formula	symmetry	system	method	remark	result
α-quartz SiO2	P3_221, No. 154	complex formed by As at the Si position and P at the Si position (AsSi–PSi), charge +1, spin 1/2, about C1 symmetry, nucleus: Si with 4 O at 1.60 to 1.64 Å, 3.19 Å from the atom with the most spin	HSE06 hybrid DFT	this charge is never the stable one	Voronoi spin population of the atom 0.007 electrons; local s-channel spin population (PAW-sphere projection) 0.003 electrons; PAW-sphere p spin population of the atom 0.004 electrons; d-projected spin magnetization within the atom's PAW sphere 0.001 electrons
amorphous Ga2O3 (a-Ga2O3)	-	O atom (bonded to 3 Ga; 2.86 Å from the defect) at interstitial H (charge -1; as H on metal; nearest metals Ga at 1.5 Å, Ga at 2.9 Å, Ga at 2.9 Å, Ga at 3.0 Å and Ga at 3.3 Å)	HSE06 on r2SCAN geometries	such values missed their lab check; a learned potential made the glass; usually not the lowest form at this charge	electric quadrupole coupling constant C_Q of the O-17 nucleus 5.06 MHz
H-passivated 4H-SiC(0001) surface with bilayer steps	-	reaction H* + H* → H2(g) (recombinative desorption) at an atom of a step's edge and the lower terrace's nearest (C-H and Si-H), 2.62 nm² cell	rev-vdW-DF2//r2SCAN+rVV10	r2SCAN+rVV10 missed its lab check on barriers	reaction barrier 3.74 eV; reverse activation barrier measured from the adsorbed final state 0.21 eV
amorphous InGaZnO4 with a low mass density of 5.24 g cm⁻³	-	Zn atom (bonded to 4 O; 3.80 Å from the defect) at interstitial H (charge -1; as a hydroxyl; nearest metals Ga at 2.5 Å, Ga at 2.7 Å, In at 2.7 Å, Ga at 3.3 Å and Zn at 3.3 Å)	r2SCAN meta-GGA	not checked against measurements; a learned potential made the glass; metals trap two of the electrons, and in HSE06 such forms are almost never as stable as charge +1; includes a lasting rearrangement of the glass; without the cell's charged background, about 0.2 eV higher per unit of positive charge; with the core hole its sign may differ	initial-state ΔBE(Zn 1s) vs. the Zn mean in the defect-free film 0.51 eV; Zn 1s binding energy shift in the initial-state approximation, relative to the same atom without the defect -0.13 eV
zinc-blende GaAs	-	complex formed by a missing Ga atom and the H interstitial (V_Ga–H_i), charge -1, spin 1/2, about Cs symmetry, nucleus: As with 3 Ga at 2.43 to 2.46 Å, with the most spin, mean of 2 alike	PBEsol on HSE06 geometries	probably depends on the cell's size	arsenic-75 quadrupolar coupling constant CQ 29.6 MHz; Voronoi spin population of the atom 0.166 electrons
Co(CH3)Cl* → CoCl* + CH3* on Al/Co-terminated CoAl(110)	-	-	optB88-vdW//rev-vdW-DF2	the same calculation in rev-vdW-DF2 missed its lab check	transition-state energy relative to the adsorbed reactant 0.09 eV
antipolar orthorhombic (Pbca) HfO2	-	clamped to the polar phase's (111) plane at 0% biaxial strain, in its own lowest orientation	r2SCAN+rVV10	-	mean Bader charge on Hf atoms 2.73 e; mean Bader charge on O atoms -1.37 e
gaseous MoBr(CO)2	-	name: bromodicarbonylmolybdenum	r2SCAN-D4//ωB97X-D3(BJ)	not checked against measurements; a ground state's spin is unsure	first vertical ionization energy 8.41 eV; IP_ad 7.82 eV; electron affinity (vertical) 2.18 eV; adiabatic electron affinity (AEA) 2.59 eV
the gas-phase dissociative ionization e⁻ + GaCl2(PH3) → GaCl2⁺ + PH3 + 2 e⁻	-	-	CCSD(T)//ωB97X-D3(BJ)	not checked against measurements	minimum energy thermochemically required for the reaction at 0 K 8.55 eV
non-crystalline AlN	-	one Ar atom	PBE0-D3(BJ) on r2SCAN+rVV10 geometries	not checked against measurements; a learned potential made the glass; in some cells a lower path may be missing, or one of the path's saddles is unconfirmed, so the barrier may be too low	median permeation barrier over 5 cells (highest point on the lowest-barrier path through the glass, relative to the free gas) 7.03 eV
B-Ta2O5	-	Mo at the Ta position (MoTa)	HSE06 hybrid DFT	-	full width at half maximum of the emission band at 300 K for hole capture at charge 0 0.73 eV
rutile GeO2	P42/mnm	Si on Ge's site, in the growth that favours it most, with chemical potentials relative to the elements of -3.61 eV for Si and 0 eV for Ge	r2SCAN with HSE06 band edges	not checked against measurements	formation energy E_f of the defect with charge +1 for a Fermi level at the top of the valence band 0.48 eV; formation energy E_f of the defect with charge 0 for a Fermi level at the top of the valence band 0.70 eV; ΔHf (EF = E_VBM + Eg/2) 0.70 eV
fluorinated monoclinic ZrO2(-111), with 18.0 F per nm²	-	etch step *ZrF4 + HF(g) → *ZrF4-F + H (on 1 O) (HF splitting its H-F bond), at a site with one Zr that starts bonded to O at 1.97, O at 1.99, O at 2.24, F at 2.02, F at 2.07, F at 2.16 and F at 2.36 Å, 1.33 nm² cell	r2SCAN+rVV10	the product is barely a minimum; the surface is metastable, as it has a lower form	outward dipole moment of the cell with the products adsorbed, relative to the unreacted surface -0.09 e Å
gaseous InH(OEt)⁺	-	singlet, cation of: ethoxohydridoindium	ωB97X-D3(BJ)	-	ZPE 2.092 eV
Hf(NMe2)4 adsorbed on bare MgO(100)	-	coverage 0.71 per nm², intact	r2SCAN+rVV10	-	net QTAIM charge of the adsorbate -0.23 e; shift in the local vacuum level above the surface upon adsorption 0.00 eV
H-passivated GaN(0001), except at the reaction site	-	reaction Al(CH3)3(g) + NH2* → NH(Al(CH3)2)* + CH4(g) (exchange with a surface group; the two bonds swap partners) at a surface Ga atom, H on three top atoms in four, a neighbouring Ga bears H, 1.05 nm² cell	r2SCAN+rVV10	not checked against measurements; other bonds change too; the surface rearranged as it relaxed	reaction energy after desorption of the gaseous product, relative to the separated reactants -1.90 eV; ΔE_rxn from the separated reactants to the adsorbed products, prior to desorption -2.02 eV; energy of desorption of the gaseous product 0.12 eV